{"compound": "Ca₂Lu₃O₈Y", "space_group": "Cm", "method": "DFT-r2SCAN", "harmonic mean of the directional hole effective masses [mₑ]": 1.426, "mixing energy relative to CaLu₂O₄ and CaY₂O₄ in the Cmcm structure [meV/atom]": 0.993}
{"compound": "NaTaN2", "space_group": "I-42d", "method": "HSE12s", "remark": "doubtful", "harmonic mean of the directional hole effective masses [mₑ]": 1.245}
{"compound": "Mo₃S₉SeW₂", "space_group": "Cm", "system": "free-standing 2D crystal, 1-layer slab", "method": "DFT (LDA)", "harmonic mean of the directional hole effective masses [mₑ]": 2.509}
{"compound": "Al₂MgSSe₃", "space_group": "Cm", "method": "DFT-PBEsol", "remark": "doubtful", "harmonic mean of the directional hole effective masses [mₑ]": 0.696}
{"compound": "C₂F₆MgO₆S₂", "space_group": "R3̄", "system": "free-standing 2D crystal, 1-layer slab", "method": "vdW-DF2", "remark": "doubtful", "harmonic mean of the directional hole effective masses [mₑ]": 6.155}
{"compound": "BrClO₂Tl₂", "space_group": "Pmm2", "system": "free-standing 2D crystal, 2L", "method": "r2SCAN+D3(BJ)", "remark": "doubtful", "harmonic mean of the directional hole effective masses [mₑ]": 1.886}
{"compound": "Br₆Ca₂Mn", "space_group": "C2/m", "method": "rVV10", "remark": "doubtful", "harmonic mean of the directional hole effective masses [mₑ]": 1.691}
{"compound": "Ca₃Ga₃Hf₂Ir₃Ti", "space_group": "Imm2", "method": "DFT-PBEsol", "remark": "doubtful", "harmonic mean of the directional hole effective masses [mₑ]": 0.711}
{"compound": "potassium metatantalate", "space_group": "Amm2", "method": "DFT-PBEsol", "remark": "doubtful", "harmonic mean of the directional hole effective masses [mₑ]": 1.450}
{"compound": "Ir₂NP₃", "space_group": "P2₁", "method": "DFT (LDA)", "harmonic mean of the directional hole effective masses [mₑ]": 0.322, "mixing energy relative to IrN₂ and IrP₂ in the P21/c structure [meV/atom]": 183.3}
{"compound": "TiSn3S8", "space_group": "P2/m", "system": "sheet, 2 layers", "method": "rev-vdW-DF2", "harmonic mean of the directional hole effective masses [mₑ]": 0.352}
{"compound": "SeTe₂", "space_group": "P6₃mc", "method": "r2SCAN+D3(BJ)", "remark": "doubtful", "harmonic mean of the directional hole effective masses [mₑ]": 0.288}